Simulation summary

anatase TiO2(001) hydroxylated to 4.7 terminal OH per nm², etch step *Ti + *OH + HCl(g) + H2O(g) → *Ti-Cl + H2O(g) + H2O(g) (HCl turning OH into H2O, with H2O as the proton's relay), 1.28 nm² cell / r2SCAN+rVV10 (remark: not checked against measurements; a barrierless path may exist; a higher saddle may lie on the way; the saddle covers only a later part of the step) / activation barrier (from the start of the path) 0.12 eV / transition-state energy (relative to the separated reactants) -1.14 eV / overall barrier (largest rise from any state to a later one, desorption included) 1.55 eV
gas-phase reaction B(OiPr)3 → BH(OiPr)2 + Me2CO / PBE0-D3(BJ) (remark: not checked against measurements) / activation enthalpy at 298 K (one step) 267.1 kJ/mol / activation entropy at 298 K and 1 bar (one step) 11 J/(mol K)
clean TiN(100), reaction OctSH → C8H17S* + H* (by S-H scission, with the H going to the surface's N; OctSH = 1-octanethiol), 1.78 nm² cell, gas at 10 Pa / transition-state theory on r2SCAN+rVV10 (remark: this method missed its lab check on sticking probabilities; the product can fall back, so it assumes a further step that takes 1 s) / log10 of the net rate per site in s⁻¹, ignoring competing reactions (150 °C) 0.4 / log10 of the net rate per site in s⁻¹, ignoring competing reactions (250 °C) -1.1 / log10 of the net rate per site in s⁻¹, ignoring competing reactions (350 °C) -3.5 / log10 of the net rate per site in s⁻¹, ignoring competing reactions (450 °C) -5.2
gaseous CrOCl⁺, triplet, cation of: chlorooxochromium / ωB97X-D3(BJ) (remark: a ground state's spin is unsure) / harmonic wavenumber (mode 1 of 3 in ascending order) 174 cm-1 / harmonic wavenumber (mode 2 of 3 in ascending order) 534 cm-1 / harmonic wavenumber (mode 3 of 3 in ascending order) 1173 cm-1
CH3C(a) → CH3(a) + C(a), NiSi(111), Ni/Si termination / rev-vdW-DF2 (remark: not checked against measurements; the surface itself rearranges) / reaction energy (each species adsorbed separately) -0.04 eV
the reaction SiO* → O* + Si* on Si-terminated IrSi(011) (axes b < a < c) / harmonic transition-state theory on r2SCAN+rVV10//rev-vdW-DF2 (remark: the same calculation in rev-vdW-DF2 missed its lab check on barriers) / log10 of the forward rate constant in s⁻¹ (200 °C) -4.3 / log10 of the forward rate constant in s⁻¹ (300 °C) -1.3 / log10 of the forward rate constant in s⁻¹ (400 °C) 0.8 / log10 of the backward rate constant in s⁻¹ (300 °C, per site at unit coverages) 10.4 / log10 of the reaction probability per collision from the gas (300 °C) 0.0
the reaction Ni(CH2CHCH2)(Cp)* + H* → Ni(Cp)* + CH3CHCH2* on Ni(111) / RPBE//rev-vdW-DF2 (remark: the path may rise further; a much lower path may exist; only an estimate, as no saddle converged) / activation barrier from the separately adsorbed reactants 1.05 eV
RhAl growth by thermal ALD on mixed Al/Rh-terminated RhAl(110) with the pulse sequence Rh(acac)(CO)2–Al(CH3)3–H2, doses: 10 Pa for 2 s then 100 Pa for 10 s then 100 Pa for 10 s, with 5 s purges, acac: acetylacetonate / a mean-field microkinetic model on optB88-vdW//rev-vdW-DF2 (worse than guessing on published processes) (remark: this model missed its lab check; the model has no sink for the precursor's carbon, so any that stays limits growth; saturation is unsure, as dense layers rebuild the surface; self-limited growth, off the film's composition, with solid Al2O3 favoured; the amount may depend on the film's assumed reach; the cycles swing, perhaps falsely, and their mean is taken) / net Al growth per cycle (400 °C) 5.2 atoms/nm² / net Rh growth per cycle (400 °C) 2.5 atoms/nm²
an isolated pair of neutral Sr and Nb atoms, lowest electronic state found, the interaction energy over the bare nuclei's repulsion / scalar-relativistic r2SCAN (remark: not checked against measurements) / screening function (0.3 Å apart) 0.129 / screening function (0.35 Å apart) 0.101 / screening function (0.4 Å apart) 0.0811 / screening function (0.45 Å apart) 0.0660 / screening function (0.5 Å apart) 0.0524 / screening function (0.6 Å apart) 0.0344
electron-impact ion-pair formation from gas-phase TiH2F giving TiHF⁺ and H⁻ / B2GP-PLYP-D3(BJ)//ωB97X-D3(BJ) (remark: not checked against measurements) / thermochemical threshold energy at 0 K 9.75 eV
4H-SiC (P63mc), P on C's site next to a vacancy of C, 4H polytype, charge 0, spin 1/2, on the hexagonal site of C and the quasi-cubic site of C, about Cs symmetry, nucleus: P with 4 Si at 2.14 to 2.26 Å, part of the defect, 3.4 Å from the atom with the most spin / r2SCAN on HSE06 geometries (remark: this charge is never the stable one; the isotropic part lacks core polarization) / isotropic ³¹P hyperfine coupling a -17.0 MHz / axial ³¹P hyperfine coupling b (A∥ = a + 2b) -0.99 MHz
Ru (P63/mmc), W substituting for Ru at the (10-11) coherent twin boundary / RPBE on r2SCAN geometries (remark: not checked against measurements) / segregation energy (on the tighter site in the fault plane, negative if bound) 0.110 eV / segregation energy (on the lowest site near the fault, negative if bound) -0.173 eV
Ir(100) with one top-layer Ir atom replaced by Ti / rev-vdW-DF2 (remark: this method missed its lab check on pure metals; the real surface reconstructs, unlike this one) / substitution energy (Ti taken from solid Ti, Ir returned to solid Ir) -2.29 eV / segregation energy (from the like site 3.8 Å deep, negative if this site is favored) 0.11 eV
YAl3N4 (Cm), zinc-on-yttrium substitution (Zn(Y)), an ordered alloy, in the growth that favours it most, with chemical potentials relative to the elements of 0 eV for Zn and -2.89 eV for Y / r2SCAN with HSE06 band edges (remark: the host itself is unstable; the chemical potentials are unsure; not checked against measurements) / formation energy with Fermi level at valence band top (charge +1) -0.90 eV / formation energy with Fermi level at valence band top (charge 0) -0.14 eV / formation energy with Fermi level at valence band top (charge -1) 1.25 eV / formation energy with Fermi level in mid gap -0.61 eV
amorphous InGaZnO4 (cooled at 3 K/ps), O atom (bonded to 2 In and 1 Ga; 3.66 Å from the defect) at an O vacancy holding two H (charge +2; as one H on metal and a hydroxyl; the missing O was bonded to 2 In and 1 Zn; nearest metals In at 2.1 Å, Zn at 2.1 Å, In at 2.2 Å, Ga at 2.9 Å and Zn at 3.4 Å) / r2SCAN meta-GGA (remark: such values missed their lab check; a learned potential made the glass) / quadrupole coupling C_Q of ¹⁷O 5.39 MHz / field-gradient asymmetry η 0.41
SrPd2Sb2 (P4/nmm), r2SCAN structure / r2SCAN with spin–orbit coupling / mean Fermi velocity 6.03 ×10⁵ m/s
low quartz (SiO2), niobium-on-silicon substitution (Nb(Si)), charge +1 / r2SCAN meta-GGA (remark: such values missed their lab check) / initial-state O 1s binding-energy shift from the perfect crystal (mean over 4 atoms 1.8 Å from the defect's centre) 1.90 eV / initial-state O 1s binding-energy shift from the perfect crystal (mean over 2 atoms 3.5 Å from the defect's centre) 0.88 eV / initial-state O 1s binding-energy shift from the perfect crystal (mean over 2 atoms 3.6 Å from the defect's centre, the lower in value of 2 sorts there) 0.91 eV / initial-state O 1s binding-energy shift from the perfect crystal (mean over 2 atoms 3.6 Å from the defect's centre, the higher in value of 2 sorts there) 0.98 eV / initial-state O 1s binding-energy shift from the perfect crystal (one atom 4.0 Å from the defect's centre) 0.66 eV
reaction of [Cu(H2O)4]⁺ with C2H3N4⁻ in water yielding dissolved [Cu(C2H4N4)(OH)] plus 3 H2O, ligand, in any protonation state: 3-amino-1,2,4-triazole / ωB97M-V/SMD//B3LYP-D4 with no outer waters (remark: this method missed its lab check; the method's mean absolute error on like measurements is 8.1 log units) / log10 of the binding constant at 25 °C 15.5 / standard Gibbs energy of reaction at 25 °C -88.4 kJ/mol
amorphous InGaZnO_x (In/Ga/Zn molar ratio 5/1/3), O atom (bonded to 2 In and 1 Zn; 1.71 Å from the defect) at interstitial H (charge +1; as a hydroxyl; nearest metals Zn at 2.4 Å, In at 2.6 Å, Ga at 2.6 Å, In at 2.8 Å and In at 3.1 Å) / LAK on r2SCAN geometries (remark: such values missed their lab check; a learned potential made the glass; the sign means little, as η is near 1) / quadrupole coupling C_Q of ¹⁷O 4.17 MHz
SiF3CH3 adsorbed on Si-terminated tetragonal MoSi2(112) / rev-vdW-DF2 (remark: this method missed its lab check) / adsorption energy (negative if bound) -0.30 eV / formation energy (against CH4(g), SiH4(g), HF(g) and H2(g)) -4.17 eV
O at the coincidence interface of Rh(111) with TiN(001), one solute atom per 1.00 nm², matched at 16:11 surface cells, rotated by 4.3°, TiN strained by 2.4% and -0.8% / r2SCAN meta-GGA (remark: this method missed its lab check; an idealized interface, with no sites tried inside the TiN; the host has moments that may be an artifact) / Rice-Wang change in the work of separation per solute atom (negative if embrittling) (solute on the TiN fracture surface) -2.12 eV / change in the work of separation per area (solute on the TiN fracture surface) -0.34 J/m²
monoclinic (P21/c) ZrO2 with Gd on 12.5% of the cation sites and F on 6.25% of the anion sites, stress-free, one quasi-random Zr28Gd4O60F4 cell / HSE06 hybrid DFT (remark: not checked against measurements) / mean optical permittivity 4.31
gaseous CaI2, name: calcium diiodide / ωB97X-D3(BJ) / harmonic wavenumber (mode 1 of 4 in ascending order) 31 cm-1 / harmonic wavenumber (mode 2 of 4 in ascending order) 38 cm-1 / harmonic wavenumber (mode 3 of 4 in ascending order) 136 cm-1 / harmonic wavenumber (mode 4 of 4 in ascending order) 345 cm-1
complexation reaction [In(H2O)6]³⁺ + C6H4O2²⁻ = [In(C6H4O2)(H2O)4]⁺ + 2 H2O in water, ligand, in any protonation state: catecholate / r2SCAN-D4/SMD//B3LYP-D4 with no outer waters (remark: the same calculation in ωB97M-V/SMD missed its lab check; the method's mean absolute error on like measurements is 8.8 log units) / log10 of the binding constant at 25 °C 38.2